Calculated properties

compound & system & functional & remark & result \\
\hline
gas-phase silylation reaction Zn(C$_{2}$H$_{5}$)$_{2}$ + SiHCl$_{3}$ → Zn(SiCl$_{3}$)(C$_{2}$H$_{5}$) + C$_{2}$H$_{6}$ & - & PW6B95-D3(BJ)//ωB97X-D3(BJ) & not checked against measurements & enthalpy change of the reaction at 298 K -64.7 kJ mol⁻¹ \\
WF$_{6}$ + Al(C$_{2}$H$_{5}$)$_{3}$ → W(C$_{2}$H$_{5}$)F$_{5}$ + Al(C$_{2}$H$_{5}$)$_{2}$F (gas-phase ligand exchange) & - & PBE0-D3(BJ)//ωB97X-D3(BJ) & not checked against measurements & enthalpy change of the reaction at 298 K -45.6 kJ mol⁻¹ \\
gas-phase reaction RuO4 → RuO3 + O & - & optB88-vdW//PBE0-D3(BJ) & not checked against measurements & reaction enthalpy Δ$_{r}$H at T = 298 K 472.4 kJ mol⁻¹ \\
gas-phase reaction AlH2(OiPr) → AlH + iPrOH & - & r2SCAN-D4//PBE0-D3(BJ) & not checked against measurements & reaction enthalpy ΔH$_{r}$ at T = 298 K 274.9 kJ mol⁻¹ \\
gas-phase reaction MoH2Cp2 + Si(OSiH3)3 → MoHCp2 + SiH(OSiH3)3 & second reactant: a molecular model of an E′ centre, which is a threefold Si with an unpaired electron; surface modeled: silica & r2SCAN-D4//ωB97X-D3(BJ) & not checked against measurements & enthalpy change of the reaction at 298 K -108.6 kJ mol⁻¹ \\
gas-phase reaction Hf(CH3)2Cp2 + B(OH)(OSiH3)2 → Hf(OB(OSiH3)2)(CH3)2Cp + CpH & second reactant: a molecular model of boron's hydroxyl; surface modeled: silica & r2SCAN-D4//ωB97X-D3(BJ) & not checked against measurements & enthalpy change of the reaction at 298 K 2.3 kJ mol⁻¹ \\
gas-phase reaction Ru(EtCp)2 → Ru(EtCp) + EtCp & - & optB88-vdW//PBE0-D3(BJ) & not checked against measurements & reaction enthalpy Δ$_{r}$H at T = 298 K 556.3 kJ mol⁻¹ \\
gas-phase reaction GeMe3Et → GeHMe3 + C2H4 & - & ωB97M-V//PBE0-D3(BJ) & not checked against measurements & reaction enthalpy ΔH$_{r}$ at T = 298 K 116.2 kJ mol⁻¹; G(products) − G(reactants) at 298 K and 1 bar 73 kJ mol⁻¹; G(products) − G(reactants) at 500 K and 1 bar 43 kJ mol⁻¹; G(products) − G(reactants) at 700 K and 1 bar 14 kJ mol⁻¹ \\